Pd5SnSe2, Mn_Pd center (10-fold site) in a sheet, site fraction 1/20
functional: BEEF-vdW
remark: doubtful: it includes the strain energy of another functional's geometry
substitution energy E_sub: -0.10 eV